Simulation summary

An inhibitor layer of pinacolborane (bound by HBpin + H* → BC6H12O2* + H2) on amorphous SiO2 with 4.1 OH per nm² (1.45 nm² cell) was studied in optB88-vdW//r²SCAN+rVV10 (remark: r2SCAN+rVV10 missed its lab check on layers' densities and losses; one patch of a glass that a learned potential made; sensitive to the site; the slab has a lower form; this layer may not form), where its saturation density of molecules, until sites are exhausted or further molecules bind over 1.0 eV more weakly than the first equals 2.8 molecules per nm².